An In atom (bonded to 6 O; 3.67 Å from the defect) at interstitial H (charge -1; as H on metal; nearest metals In at 1.8 Å, In at 2.1 Å, In at 2.8 Å, In at 2.8 Å and In at 2.8 Å) in amorphous indium gallium zinc oxide with an atomic ratio of In:Ga:Zn = 10:1:1 was studied in DFT (r2SCAN) (remark: not checked against measurements; a learned potential made the glass; usually not the lowest form at this charge; without the cell's charged background, about 0.2 eV higher per unit of positive charge; with the core hole its sign may differ), where its ΔE$_B$(In 1s, initial state) with respect to the pristine-film In average equals -0.36 eV and its initial-state contribution to the In 1s binding energy shift, referenced to the same atom with no defect present equals -0.01 eV.